At the DFT-r2SCAN level, Ca5Ni3Si9Sr (Amm2) shows a volume of 20 Å3/atom.
At the DFT-r2SCAN level, Re on the Ta site in D022 Al3Ta (1 in 9) shows an a-axis lattice constant of 3.832 Å, a c lattice constant of 8.448 Å, an average bond length at the dopant site (12 nearest neighbors) of 2.788 Å and an atomic volume change ΔΩ/Ω_0 of -0.867 %.
At the DFT-r2SCAN level, Al3In4Sb7 (Cm) shows an a-axis lattice constant of 7.828 Å, a unit cell dimension b of 4.520 Å and a c lattice constant of 25.98 Å.
According to r2SCAN+rVV10+SOC, Pb on the In site in AuCu3In (C2/c) (1 in 6) has a density of electronic states g(E) within roughly 0.4 eV on either side of the Fermi level of 0.274 states/eV per atom.
According to DFT-HSE06, a BaNiSn2(11-20) slab (R-3m) (8.7 Å film) has a vacuum work function of 3.4 eV.
According to DFT-PBEsol, the (0001) surface of Co3PtNi3 (P63/m) (6.1 Å film) has a vacuum work function of 5.2 eV.
At the HISS level, Pd on the Al site in NiAs-type AlP (P63/mmc) (1 in 24) shows a density of electronic states g(E) within roughly 0.4 eV on either side of the Fermi level of 0.079 states/eV per atom.
At the DFT-PBEsol level, the neutral Pd vacancy (site 5 of 6) in CuIn4Pd15 (P4/mmm) (40-atom cell) shows a density of electronic states g(E) within roughly 0.4 eV on either side of the Fermi level of 0.778 states/eV per atom.
According to DFT (LDA), I on the S site (site 3 of 3) in S7SeSn3Ti (R3m) (1 in 14) has a ΔE_sub of -0.3 eV.
At the DFT-PBEsol level, the (010) surface of SrCuMnTe3 (P21/m) (6.2 Å film) shows a surface formation energy of 0.5 J/m².
At the PET-OMat-S (machine-learned potential) level, a neutral Pt antisite on the Te site in Pt2S2SeTe (P2/m) (24-atom cell, from the pure elements) (remark: doubtful: it includes the strain energy of another functional's geometry) shows an energy of formation of 1.1 eV.
At the DFT-HSE06 level, the neutral Ag vacancy in Ag2NaPS4 (I-42m) (32-atom cell) shows a calculated largest energy gap near the Fermi level of 2.808 eV and a calculated energy gap between occupied and unoccupied states of 0.000 eV.
At the MGGAC level, Se substituting for Cl (site 5 of 6) in Li2AgMnCl6 (P1) (5.56% Se) (remark: doubtful: the run may have ended in a false, metastable or unconverged electronic or spin state) shows a total spin magnetic moment of the cell of 13.02 μB and a maximum local spin moment of 4.040 μB.
At the DFT-PBEsol level, Se on the Mo site in As2Mo (C2/m) (1 in 12) shows a ΔE_sub of 3.3 eV.
According to v2-sregTM, a (0 0 1) slab of weissbergite (S2SbTl) (P-1) (11.2 Å film) has an ionization potential of 5.2 eV.
At the PBEsol+U level, BaLaMnNbO6 (P1) (remark: not the ground state) shows a maximum local spin moment of 4.593 μB.
At the DFT (LDA) level, neutral H in an interstitial position in Cd3S2Se (Immm) (30-atom cell, from the pure elements) (remark: doubtful: it includes the strain energy of another functional's geometry) shows an energy of formation of 0.0 eV.
At the DFT (LDA) level, the (11-20) surface of BaIrRhCu (R3m) (8.7 Å film) (remark: doubtful) shows a vacuum work function of 3.4 eV.
According to SOGGA11, Cr on the Sc site in thortveitite-type O7Sc2Si2 (1 in 8) has a total spin magnetic moment of the cell of 3 μB and a maximum local spin moment of 2.794 μB.
According to DFT-r2SCAN, GaNi2Ru2Y4 (Cm) has a density of electronic states g(E) within roughly 0.4 eV on either side of the Fermi level of 0.692 states/eV per atom and a ΔH_mix relative to Y4Ni4Ga (C2/m) and Y4Ru4Ga (C2/m) of -20.11 meV atom⁻¹.
At the DFT (LDA) level, W on the Ge site in rutile GeO2 (P42/mnm) (1 in 16) shows a total spin magnetic moment of the cell of 0.071 μB and a maximum local spin moment of 0.063 μB.
According to DFT-HSE06, S on the O site in AcHO (R-3m) (1 in 8) has a calculated largest energy gap near the Fermi level of 3.946 eV and a calculated energy gap between occupied and unoccupied states of 3.946 eV.
At the BEEF-vdW level, a FSeTl3(0 1 0) slab (P21/m) (4.2 Å film) shows a calculated bandgap energy of 1.8 eV.
According to DFT-r2SCAN, Ge on the Ga site in GaPtSc (P31m) (1 in 9) has a density of electronic states g(E) within roughly 0.4 eV on either side of the Fermi level of 0.512 states/eV per atom.
According to DFT-r2SCAN, the (11-20) surface of CdZn4Se4Te (R3m) (8.2 Å film) has a surface formation energy of 0.3 J/m².
At the DFT-HSE06 level, a Nb2TaW8(0 0 1) slab (C2/m) (20.6 Å film) shows a density of electronic states g(E) within roughly 0.2 eV on either side of the Fermi level of 0.436 states/eV per atom.
At the DFT-r2SCAN level, the neutral Ru vacancy in Ni6RuZn (P4/mmm) (32-atom cell, from the pure elements) (remark: doubtful: the cells may be in different spin or electronic states, so their differences needn't come from the stated change) shows an energy of formation of -0.3 eV.
At the r2SCAN+rVV10 level, C substituting for N (site 2 of 2) in TaCrN (P31m) (1 in 9) shows a density of electronic states g(E) within roughly 0.4 eV on either side of the Fermi level of 0.654 states/eV per atom.
According to DFT (LDA), CaNb2Pt2 (Fmmm) has a density of electronic states g(E) within roughly 0.4 eV on either side of the Fermi level of 1.080 states/eV per atom.
According to rVV10, Cd on the In site (site 1 of 5) in Ga3In5Se6Te2 (P1) (1 in 10) has a ΔE_sub of 0.5 eV.
At the DFT-PBEsol level, an AuCa2Ga(1 1 0) slab (Fm-3m) (5.1 Å film) shows a calculated bandgap energy of 0.0 eV.
According to DFT-HSE06, an AuLuSi(11-20) slab (P-6m2) (4.3 Å film) has a vacuum work function of 4.2 eV.